When MgCu4Bi (F-43m) is calculated with r²SCAN+rVV10 (remark: doubtful), the near-Fermi-level density of states (DOS, window half-width ≈ 0.4 eV) is 0.325 states/eV per atom. We ran HSE06 hybrid DFT on a neutral sulfur-site vacancy (site 1 of 7) in Nb3MoS7Se (R3m) (36 atoms per supercell) and found that its near-Fermi-level density of states (DOS, window half-width ≈ 0.4 eV) is 0.517 states/eV per atom. When CoAl6Si2 (P31m) is calculated with r²SCAN+rVV10, the near-Fermi-level density of states (DOS, window half-width ≈ 0.4 eV) is 0.234 states/eV per atom. When a neutral platinum-site vacancy (site 5 of 5) in ScPt12Sn3 (P4/mmm) (32 atoms per supercell) is calculated with DFT (PBEsol), the near-Fermi-level density of states (DOS, window half-width ≈ 0.4 eV) is 0.429 states/eV per atom. We ran DFT (PBEsol) on neutral antisite iridium on the calcium sublattice in CaIr4Si2 (P42/mnm) (28 atoms per supercell) and found that its near-Fermi-level density of states (DOS, window half-width ≈ 0.4 eV) is 0.714 states/eV per atom. When a neutral barium-site vacancy in BaY3Ru (P63/mmc) (30 atoms per supercell) is calculated with rMS-RPBEl, the near-Fermi-level density of states (DOS, window half-width ≈ 0.4 eV) is 0.984 states/eV per atom. When Fe6IrAl (C2/m) is calculated with TM, the near-Fermi-level density of states (DOS, window half-width ≈ 0.4 eV) is 0.718 states/eV per atom, the spin polarization P close to the Fermi level is -25.87 % and the maximum spin magnetic moment on a single atom is 2.631 μB. When Zn substituting for Si (6-fold site) in Nb10Si7 (P-31m) (1 in 14) is calculated with HISS, the near-Fermi-level density of states (DOS, window half-width ≈ 0.4 eV) is 0.356 states/eV per atom. When Ge substituting for Al (next to 2 Co and 6 Fe) in FeCoAl2 (Pmma) (1 in 16) is calculated with vdW-DF2 (remark: doubtful), the near-Fermi-level density of states (DOS, window half-width ≈ 0.4 eV) is 0.651 states/eV per atom and the spin polarization P close to the Fermi level is -18.25 %. When TaNb3Rh12 (Im-3m) is calculated with DFT (PBEsol), the near-Fermi-level density of states (DOS, window half-width ≈ 0.4 eV) is 0.614 states/eV per atom and the ΔE_mix vs. Pm-3m TaRh3 and Pm-3m NbRh3 is 0.455 meV/atom. When Li substituting for Cu in Pt2CuZn (P4/mmm) (1 in 8) is calculated with OFR2, the near-Fermi-level density of states (DOS, window half-width ≈ 0.4 eV) is 0.522 states/eV per atom. When neutral antisite phosphorus on the nickel sublattice in SrCoNiP2 (I-4m2) (25 atoms per supercell) is calculated with r2SCAN meta-GGA, the near-Fermi-level density of states (DOS, window half-width ≈ 0.4 eV) is 0.583 states/eV per atom, the spin polarization P close to the Fermi level is -8.64 %, the total spin moment per cell is 2.673 μB and the maximum spin magnetic moment on a single atom is 0.962 μB. We ran MS2 on Pb4S7O (R3) and found that its near-Fermi-level density of states (DOS, window half-width ≈ 0.4 eV) is 0.433 states/eV per atom. When a manganese dopant on a cobalt site in TaRuCoPt (Pmmm) (1 out of 8) is calculated with MVS, the near-Fermi-level density of states (DOS, window half-width ≈ 0.4 eV) is 0.675 states/eV per atom, the spin polarization P close to the Fermi level is -46.27 %, the total spin moment per cell is 14.59 μB and the maximum spin magnetic moment on a single atom is 3.430 μB. We ran DFT (PBEsol) on a tin dopant on a gallium site in Ti2ZnGa (P4/mmm) (1 out of 8) and found that its near-Fermi-level density of states (DOS, window half-width ≈ 0.4 eV) is 0.860 states/eV per atom. When a neutral zirconium-site vacancy in Zr2TiIn (P4/mmm) (32 atoms per supercell) is calculated with HSE06 hybrid DFT, the near-Fermi-level density of states (DOS, window half-width ≈ 0.4 eV) is 0.858 states/eV per atom. We ran DFT (PBEsol) on neutral antisite scandium on the gallium sublattice in ScPt2Zn2Ga2 (R-3m) (28 atoms per supercell) and found that its near-Fermi-level density of states (DOS, window half-width ≈ 0.4 eV) is 0.434 states/eV per atom. When Sc2FeRh5B2 (P4/mbm) is calculated with r2SCAN meta-GGA, the near-Fermi-level density of states (DOS, window half-width ≈ 0.4 eV) is 0.347 states/eV per atom, the spin polarization P close to the Fermi level is -14.37 % and the maximum spin magnetic moment on a single atom is 3.398 μB. We ran optB88-vdW on a neutral Pt vacancy in LaPtInGa2 (P4/nmm) (30-atom cell) and found that its near-Fermi-level density of states (DOS, window half-width ≈ 0.4 eV) is 0.421 states/eV per atom. We ran mBEEF on a lutetium dopant on a platinum site in L10 CoPt (1 out of 16) and found that its near-Fermi-level density of states (DOS, window half-width ≈ 0.4 eV) is 0.835 states/eV per atom, its spin polarization P close to the Fermi level is -59.04 %, its total spin moment per cell is 36.1 μB and its maximum spin magnetic moment on a single atom is 2.128 μB. We ran DFT (PBEsol) on neutral antisite niobium on the tantalum sublattice (site 1 of 2) in Ta2NbWSi8 (P2/m) (24 atoms per supercell) and found that its near-Fermi-level density of states (DOS, window half-width ≈ 0.4 eV) is 0.266 states/eV per atom. When a neutral zinc-site vacancy in Ca2Pd3Zn (R-3m) (24 atoms per supercell) is calculated with LAK, the near-Fermi-level density of states (DOS, window half-width ≈ 0.4 eV) is 0.348 states/eV per atom. We ran HSE06 hybrid DFT on substitutional zinc in body-centered cubic Au (1 out of 54) (remark: doubtful) and found that its near-Fermi-level density of states (DOS, window half-width ≈ 0.4 eV) is 0.268 states/eV per atom. When Au substituting for Ag in Nb6PtAg (Pm-3) (1 in 4) is calculated with DFT (PBEsol), the near-Fermi-level density of states (DOS, window half-width ≈ 0.4 eV) is 1.062 states/eV per atom. When MgZr5ScSn (Amm2) is calculated with DFT (PBEsol), the near-Fermi-level density of states (DOS, window half-width ≈ 0.4 eV) is 1.019 states/eV per atom, the G_VRH is 43.11 GPa, the VRH-averaged elastic modulus E is 111.8 GPa, the ω_max(Γ) of the simulation cell is 267.8 cm-1, the ΔE_mix vs. P-6m2 MgZr6Sn and P-6m2 MgSc6Sn is 12.34 meV/atom and the Poisson's ratio (Voigt–Reuss–Hill average) is 0.297. When a neutral In vacancy (next to 1 Ag and 8 Au) in Au6AgIn3 (P21/m) (40-atom cell) is calculated with DFT (PBEsol), the near-Fermi-level density of states (DOS, window half-width ≈ 0.4 eV) is 0.328 states/eV per atom. We ran vdW-DF3-opt1 on TiTa4NbC6 (Pmm2) and found that its near-Fermi-level density of states (DOS, window half-width ≈ 0.4 eV) is 0.328 states/eV per atom. When a zinc dopant on a copper site (4-fold site) in Ca2MgCu3As4 (P-4m2) (1 out of 12) is calculated with DFT (PBEsol), the near-Fermi-level density of states (DOS, window half-width ≈ 0.4 eV) is 0.139 states/eV per atom. We ran r2SCAN meta-GGA on La6BiSb3Te2 (P-1) and found that its near-Fermi-level density of states (DOS, window half-width ≈ 0.4 eV) is 0.378 states/eV per atom. When neutral interstitial hydrogen in PbSnS2 (P3m1) (36 atoms per supercell) is calculated with rVV10, the near-Fermi-level density of states (DOS, window half-width ≈ 0.4 eV) is 0.179 states/eV per atom. We ran DFT (PBEsol) on NbCr2Pd9 (P4/mmm) and found that its near-Fermi-level density of states (DOS, window half-width ≈ 0.4 eV) is 0.824 states/eV per atom, its spin polarization P close to the Fermi level is 57.49 % and its maximum spin magnetic moment on a single atom is 2.989 μB. When TaCo6Si6 (P6/mmm) is calculated with r2SCAN meta-GGA, the near-Fermi-level density of states (DOS, window half-width ≈ 0.4 eV) is 0.496 states/eV per atom.